Calculated properties

Formula  Space group  Theory  Longitudinal sound velocity v$_l$ (polycrystalline average) [km s⁻¹]  v$_t$ (polycrystal) [km s⁻¹]  θ$_D$ from the elastic constants C$_{ij}$ [K]
Zn$_2$GeO$_4$ (zinc orthogermanate)  I$\bar{4}$2d, #122  r²SCAN, from the elastic constants  5.78  2.75  397
Ba3 N1 Po1  Pm$\bar{3}$m, #221  r²SCAN+rVV10, from the elastic constants  3.24  1.88  192